Calculated properties

AuSbSn (P2$_{1}$3), S atom occupying a Sb lattice site, 1/8 substitution by HSE06 → ΔE$_{sub}$ 0.00 eV